DFT results

[rev-vdW-DF2] reaction Ru(cymene)(chd)* → Ru(cyclo[CH2CHCHCHCHCH])(cymene)* + H* on Ru(10-15) precovered with 5.9 NH per nm², 1.69 nm² cell, chd: 1,3-cyclohexadiene, cymene: p-cymene (remark: this method missed its lab check on clean surfaces' barriers; the layer rearranges into a higher form than its reference, and a lower one may exist; an adsorbate's ring lies on the surface, and has nearly left its metal; an adsorbed state may be short-lived; the search may have missed a lower arrangement of the layer): activation barrier relative to the adsorbed reactant = 0.26 eV
[rev-vdW-DF2] cleavage of SiH2I2* into SiHI2* and H* on CoSi(100) with Co/Si termination and 1.9 preadsorbed EtCp per nm², periodic surface cell of 1.56 square nanometres (remark: this method missed its lab check on clean surfaces' barriers; it may split as it lands): activation barrier relative to the adsorbed reactant = 0.22 eV
[rev-vdW-DF2] the reaction Al(CH3)Cl* → Al(CH3)* + Cl* on Rh(100) (remark: this method missed its lab check; the path may rise further; only an estimate, as no saddle converged): activation barrier relative to the adsorbed reactant = 0.38 eV
[optB88-vdW//rev-vdW-DF2] the reaction HMe-amd* → Me-amd* + H* on Al/Cu-terminated θ-CuAl2(101), HMe-amd: N,N'-dimethylacetamidine, Me-amd: N,N'-dimethylacetamidinate (remark: the same calculation in rev-vdW-DF2 missed its lab check): activation barrier relative to the adsorbed reactant = 0.76 eV, apparent activation energy relative to the gas-phase reactant = -0.78 eV
[r2SCAN+rVV10//rev-vdW-DF2] surface reaction CH2OH_ads → CHOH_ads + H_ads on HfN(100), Hf/N termination (remark: the same calculation in rev-vdW-DF2 missed its lab check): activation barrier relative to the adsorbed reactant = 1.67 eV
[optB88-vdW//rev-vdW-DF2] Al(CH3)2ClI* dissociation to Al(CH3)2I* + Cl* on the (110) face of Al-terminated D0₂₃ (ZrAl3-type) ZrAl3 (remark: the same calculation in rev-vdW-DF2 missed its lab check): activation barrier relative to the adsorbed reactant = 0.60 eV
[optB88-vdW//rev-vdW-DF2] Ni(iPr-amd)2* → Ni(CH3CH(CH3)NC(CH3)NC(CH3)CH3)(iPr-amd)* + H* on Al/Ni-terminated NiAl(110) with 2.4 CH3 per nm² preadsorbed, 1.64 nm² cell, iPr-amd: N,N'-diisopropylacetamidinate (remark: the same calculation in rev-vdW-DF2 missed its lab check on clean surfaces' barriers; the barrier may be far too high, as the path may not begin at the reactant's lowest pose; the surface itself rearranges): activation barrier relative to the adsorbed reactant = 1.29 eV
[optB88-vdW//rev-vdW-DF2] surface reaction Ir(CH2CHCH2)3_ads → Ir(CH2CHCH2)2(CH2CCH2)_ads + H_ads on Ir(111) with 5.0 × 10¹⁴ cm⁻² of preadsorbed O, periodic surface cell of 1.61 square nanometres (remark: the same calculation in rev-vdW-DF2 missed its lab check on clean surfaces' barriers): activation barrier relative to the adsorbed reactant = 0.47 eV, coverage-induced shift of the transition-state energy from its clean-surface value, both relative to the gas phase = 0.04 eV